Crystal & Symmetry & Functional & Largest atomic spin magnetic moment [μ_B] \\
\hline
CrMnTl$_{2}$F$_{7}$ & Imma, orthorhombic & DFT-r2SCAN & 4.620 \\